DFT results

[HSE06 on r2SCAN geometries] amorphous indium gallium zinc oxide with an atomic ratio of In:Ga:Zn = 3:2:1, In atom (bonded to 5 O; 3.95 Å from the defect) at an O vacancy with one H 6.8 Å away (charge +1; as H on metal; the missing O was bonded to 2 In, 1 Ga and 1 Zn; the metals nearest to the vacant site are Zn at 1.9 Å, In at 1.9 Å, Ga at 2.3 Å, In at 2.5 Å and In at 3.4 Å) (remark: such values missed their lab check, which had only other elements; a learned potential made the glass; includes a lasting rearrangement of the glass): quadrupole coupling C_Q of ¹¹⁵In = -167 MHz
[HSE06 on r2SCAN geometries] amorphous In-Ga-O with In:Ga = 3:1, In atom (bonded to 7 O; to 6 O without the defect; 2.42 Å from the defect) at interstitial H (charge -1; as a hydroxyl; nearest metals In at 2.4 Å, Ga at 2.6 Å, In at 2.6 Å, In at 2.7 Å and In at 2.8 Å) (remark: such values missed their lab check, which had only other elements; a learned potential made the glass; it may ionize in a larger cell; metals trap two of the electrons, and in HSE06 such forms are almost never as stable as charge +1): quadrupole coupling C_Q of ¹¹⁵In = 107 MHz
[LAK on r2SCAN geometries] amorphous In-Zn-O with In:Zn = 1:5, In atom (bonded to 5 O; 2.51 Å from the defect) at interstitial H (charge +1; as a hydroxyl; nearest metals Zn at 2.3 Å, Zn at 2.4 Å, In at 2.5 Å, In at 2.7 Å and Zn at 2.9 Å) (remark: such values missed their lab check, which had only other elements; a learned potential made the glass): quadrupole coupling C_Q of ¹¹⁵In = -176 MHz
[LAK on r2SCAN geometries] amorphous In-Ga-Zn oxide (In:Ga:Zn = 2:3:1), In atom (bonded to 5 O; to 6 O without the defect; 2.52 Å from the defect) at an O vacancy (charge +2; the missing O was bonded to 1 In and 2 Ga; nearest metals Ga at 1.9 Å, Ga at 2.3 Å, In at 2.5 Å, In at 3.0 Å and Ga at 3.2 Å) (remark: such values missed their lab check, which had only other elements; a learned potential made the glass): quadrupole coupling C_Q of ¹¹⁵In = 198 MHz
[LAK on r2SCAN geometries] amorphous In2O3 (a-In2O3), In atom (with a share of the trapped electrons; neighbours O at 2.15, 2.23, 2.26, 2.29 and 2.33 Å; nearest metal In at 3.05 Å; 2.22 Å from the defect) at an O vacancy holding one H (charge -1; as H on metal; the missing O was bonded to 4 In; nearest metals In at 1.9 Å, In at 2.2 Å, In at 2.4 Å, In at 2.4 Å and In at 3.4 Å) (remark: such values missed their lab check, which had only other elements; a learned potential made the glass; it may ionize in a larger cell; metals trap two of the electrons, and in HSE06 such forms are almost never as stable as charge +1; includes a lasting rearrangement of the glass; the sign means little, as η is near 1): quadrupole coupling C_Q of ¹¹⁵In = 150 MHz, field-gradient asymmetry η = 0.82
[LAK on r2SCAN geometries] amorphous In-Ga-Zn oxide (In:Ga:Zn = 10:1:1), In atom (bonded to 5 O at 1.97 to 2.37 Å), defect-free, quenched sample 5 (remark: such values missed their lab check, which had only other elements; a learned potential made the glass): quadrupole coupling C_Q of ¹¹⁵In = -371 MHz
[HSE06 on r2SCAN geometries] amorphous In-Zn-O with In:Zn = 5:1, In atom (bonded to 5 O; 3.90 Å from the defect) at an O vacancy holding one H (charge +1; as H on metal; the missing O was bonded to 2 In and 2 Zn; nearest metals Zn at 1.9 Å, In at 2.2 Å, In at 2.3 Å, Zn at 2.7 Å and In at 3.8 Å) (remark: such values missed their lab check, which had only other elements; a learned potential made the glass): quadrupole coupling C_Q of ¹¹⁵In = 262 MHz
[LAK on r2SCAN geometries] amorphous In-Zn-O with In:Zn = 2:1, In atom (bonded to 5 O; 2.91 Å from the defect) at interstitial H (charge +1; as a hydroxyl; nearest metals In at 2.7 Å, In at 2.8 Å, Zn at 2.8 Å, In at 2.9 Å and In at 3.1 Å) (remark: such values missed their lab check, which had only other elements; a learned potential made the glass): quadrupole coupling C_Q of ¹¹⁵In = 192 MHz
[HSE06 on r2SCAN geometries] amorphous indium gallium zinc oxide with an atomic ratio of In:Ga:Zn = 4:1:1, In atom (bonded to 6 O and 1 H; to 6 O without the defect; 2.35 Å from the defect) at interstitial H (charge -1; as H on metal; nearest metals Zn at 1.6 Å, In at 2.4 Å, Ga at 2.9 Å, In at 3.0 Å and In at 3.0 Å) (remark: such values missed their lab check, which had only other elements; a learned potential made the glass; usually not the lowest form at this charge): quadrupole coupling C_Q of ¹¹⁵In = 271 MHz
[HSE06 on r2SCAN geometries] amorphous In-Ga-Zn oxide (In:Ga:Zn = 1:4:1), In atom (with a share of the trapped electrons; neighbours O at 2.15, 2.16, 2.19, 2.39 and 2.43 Å; nearest metal In at 2.84 Å; 3.07 Å from the defect) at interstitial H (charge -1; as a hydroxyl; nearest metals Zn at 2.7 Å, In at 2.7 Å, In at 3.1 Å, Zn at 3.2 Å and Ga at 3.3 Å) (remark: such values missed their lab check, which had only other elements; a learned potential made the glass; metals trap two of the electrons, and in HSE06 such forms are almost never as stable as charge +1): quadrupole coupling C_Q of ¹¹⁵In = 212 MHz, field-gradient asymmetry η = 0.78
[HSE06 on r2SCAN geometries] amorphous In-Zn-O with In:Zn = 1:2, In atom (bonded to 5 O; 3.85 Å from the defect) at an O vacancy holding one H (charge +1; as H on metal; the missing O was bonded to 2 In and 1 Zn; nearest metals Zn at 1.8 Å, In at 2.0 Å, In at 2.3 Å, In at 3.2 Å and Zn at 3.5 Å) (remark: such values missed their lab check, which had only other elements; a learned potential made the glass): quadrupole coupling C_Q of ¹¹⁵In = 172 MHz
[DFT-r2SCAN] amorphous In-Ga-O with In:Ga = 2:1, In atom (bonded to 5 O; 2.89 Å from the defect) at interstitial H (charge -1; as H on metal; nearest metals In at 1.8 Å, In at 1.9 Å, In at 2.9 Å, In at 3.0 Å and Ga at 3.7 Å) (remark: such values missed their lab check, which had only other elements; a learned potential made the glass; usually not the lowest form at this charge; the sign means little, as η is near 1): quadrupole coupling C_Q of ¹¹⁵In = -335 MHz, field-gradient asymmetry η = 0.92
[HSE06 on r2SCAN geometries] amorphous indium gallium zinc oxide with an atomic ratio of In:Ga:Zn = 2:1:2, In atom (bonded to 6 O; 2.86 Å from the defect) at interstitial H (charge -1; as a hydroxyl; nearest metals Zn at 2.6 Å, In at 2.6 Å, In at 2.9 Å, In at 2.9 Å and In at 3.0 Å) (remark: such values missed their lab check, which had only other elements; a learned potential made the glass; it may ionize in a larger cell; metals trap two of the electrons, and in HSE06 such forms are almost never as stable as charge +1): quadrupole coupling C_Q of ¹¹⁵In = -199 MHz
[HSE06 on r2SCAN geometries] amorphous In-Ga-Zn oxide (In:Ga:Zn = 2:1:3), In atom (bonded to 6 O; 3.99 Å from the defect) at interstitial H (charge -1; as H on metal; nearest metals Zn at 1.6 Å, Zn at 1.7 Å, Ga at 2.5 Å, Zn at 2.5 Å and Ga at 3.0 Å) (remark: such values missed their lab check, which had only other elements; a learned potential made the glass; usually not the lowest form at this charge): quadrupole coupling C_Q of ¹¹⁵In = -206 MHz
[LAK on r2SCAN geometries] amorphous indium gallium zinc oxide with an atomic ratio of In:Ga:Zn = 3:1:1, In atom (bonded to 6 O at 2.06 to 2.32 Å), defect-free, quenched sample 6 (remark: such values missed their lab check, which had only other elements; a learned potential made the glass): quadrupole coupling C_Q of ¹¹⁵In = -304 MHz
[HSE06 on r2SCAN geometries] amorphous In-Zn-O with In:Zn = 1:3, In atom (bonded to 6 O; 3.49 Å from the defect) at interstitial H (charge -1; as H on metal; nearest metals Zn at 1.7 Å, Zn at 1.8 Å, Zn at 2.4 Å, Zn at 3.0 Å and Zn at 3.3 Å) (remark: such values missed their lab check, which had only other elements; a learned potential made the glass; it may ionize in a larger cell; usually not the lowest form at this charge; the sign means little, as η is near 1): quadrupole coupling C_Q of ¹¹⁵In = 353 MHz
[LAK on r2SCAN geometries] amorphous In-Ga-O with In:Ga = 1:1, In atom (bonded to 5 O at 2.08 to 2.24 Å), defect-free, quenched sample 7 (remark: such values missed their lab check, which had only other elements; a learned potential made the glass; the sign means little, as η is near 1): quadrupole coupling C_Q of ¹¹⁵In = 229 MHz
[HSE06 on r2SCAN geometries] amorphous indium gallium zinc oxide with an atomic ratio of In:Ga:Zn = 5:1:3, In atom (bonded to 5 O; to 6 O without the defect; 2.74 Å from the defect) at interstitial H (charge +1; as a hydroxyl; nearest metals In at 2.5 Å, In at 2.6 Å, Zn at 2.6 Å, In at 2.7 Å and Zn at 2.7 Å) (remark: such values missed their lab check, which had only other elements; a learned potential made the glass): quadrupole coupling C_Q of ¹¹⁵In = 304 MHz
[DFT-r2SCAN] amorphous indium gallium zinc oxide with an atomic ratio of In:Ga:Zn = 5:1:6, In atom (with a share of the trapped electrons; neighbours O at 2.11, 2.16, 2.22, 2.34 and 2.42 Å; nearest metal In at 2.90 Å; 2.87 Å from the defect) at interstitial H (charge -1; as a hydroxyl; nearest metals Zn at 2.3 Å, Zn at 2.4 Å, Zn at 2.5 Å, In at 2.9 Å and Zn at 2.9 Å) (remark: such values missed their lab check, which had only other elements; a learned potential made the glass; it may ionize in a larger cell; metals trap two of the electrons, and in HSE06 such forms are almost never as stable as charge +1; includes a lasting rearrangement of the glass): quadrupole coupling C_Q of ¹¹⁵In = 182 MHz, field-gradient asymmetry η = 0.75